| compound | case | method | remark | segregation energy at the most favorable site relative to the corresponding bulk TiSi₂ site, negative if segregating [eV] |
|---|---|---|---|---|
| P on Ti sites of the (131) twin boundary in the C54 polymorph of TiSi₂ | 1.37 solute atoms per nm², with a the shortest axis and c the longest | DFT-PBEsol | not checked against measurements | -1.24 |